Calculated properties

1. ordered K1.5Na0.5HOCl (Pm): MACE-MPA-0 (machine-learned potential) volume 20.8 Å³ per atom
2. LaFeGa5 (P4/mmm): PET-OMat-S (machine-learned potential) (remark: not the ground state) volume 19.1 Å³ per atom